Computed values

## Ba8Pt3Cu (R-3m)
r2SCAN+rVV10 results
B0: 14 GPa

## Ca3WN3 (Cmcm)
r²SCAN results
mean atomic volume: 17 A^3/atom

## Ca2(O2)F5 (Cmmm)
r²SCAN results
mean atoms-in-molecules (AIM) charge on Ca: 1.68 e
mean atoms-in-molecules (AIM) charge on O: 0.24 e
mean atoms-in-molecules (AIM) charge on F: -0.77 e

## F7PuRb3 (Cm)
HSE results
calculated min. direct gap: 4.17 eV

## Y4CuO7 (C2/m)
r2SCAN shifted to the HSE06 gap results
long-wavelength refractive index: 2.04
electronic dielectric constant: 4.15
n(589 nm): 2.11
zero-frequency electronic birefringence Δn(0): 0.340
Δn at 589 nm: 0.462
Abbe no.: 16

## Ge2Pd3Sc3Si (P-62m)
r²SCAN results
small-sphere absorption in water over the 400–700 nm range: 15 μm²/μm³
small-sphere absorption in water over the 700–1350 nm range: 7.2 μm²/μm³

## Ce2Rb3Se6U (C2/m)
HSE results
calculated min. direct gap: 1.24 eV

## CaCrF6 (Fm-3m)
r2SCAN+U shifted to the HSE06 gap results
photon energy at which the direct absorption coefficient reaches 10 μm⁻¹: 5.35 eV
direct-transition absorption coefficient α(589 nm): 0.00 per μm
ideal solar cell efficiency η (thickness L = 0.5 μm, direct absorption): 0.9 %

## Pd3Sc2Si (P6_3/mmc)
r²SCAN results
shear modulus G: 62.2 GPa
modulus of elasticity: 164 GPa
Poisson's ratio (μ): 0.32
mass per unit volume: 7.37 g/cm³
inverse volume compressibility: 148 GPa
universal anisotropic index: 0.79

## Mg4Mo2O9 (C2/c)
r2SCAN+U results
valence band effective density of states Nv at 300 K: 8.1e+20 cm⁻³
VB1–VB2 splitting in the spin channel of the VBM: 0.00 eV
energy separation between the spin-up and spin-down valence-band maxima: 1.91 eV

## Sn2O(CN2) (Pccn)
r²SCAN results
energy spacing of the two uppermost valence bands: 0.50 eV

## C6H5O3PSn (Cc)
r2SCAN+rVV10 results
principal EFG component Vzz at the Sn site: -25.2 ×10²¹ V/m²
tin electric field gradient (EFG) asymmetry parameter: 0.25
principal EFG component Vzz at the P site: -1.86 ×10²¹ V/m²
phosphorus electric field gradient (EFG) asymmetry parameter: 0.25

## Al3Ca4Mg (Pbcm)
r²SCAN results
shear modulus G: 26.8 GPa
modulus of elasticity: 64.9 GPa
Poisson's ratio (μ): 0.21
mass per unit volume: 2.02 g/cm³
inverse volume compressibility: 37.3 GPa
universal anisotropic index: 0.20

## Ga5Rh3Sr2 (Ibam)
r²SCAN results
number of 4d electrons per rhodium atom in filled states: 8.5
occupied Rh 4d band centre relative to EF: -2.23 eV
number of 4s electrons per gallium atom in filled states: 1.2
occupied Ga 4s band centre relative to EF: -6.30 eV
number of 4p electrons per gallium atom in filled states: 2.2
occupied Ga 4p band centre relative to EF: -2.71 eV

## LaNiRu (Imma)
r²SCAN results
remark: metallic, and in good metals electrons carry most of the heat
electronic thermal conductivity from the Wiedemann–Franz law at 300 K: 22 W/mK
bulk modulus divided by modulus of rigidity: 4.15
compressional wave velocity: 4.23 km s⁻¹
S-wave velocity VS: 1.81 km s⁻¹
average sound velocity: 2.04 km s⁻¹
TD: 234 K
lower limit of lattice thermal conductivity: 0.65 W/mK

## Ir4Nb3Zn (P4/mmm)
r²SCAN results
small-sphere absorption in water over the 400–700 nm range: 9.4 μm²/μm³
small-sphere absorption in water over the 700–1350 nm range: 6.4 μm²/μm³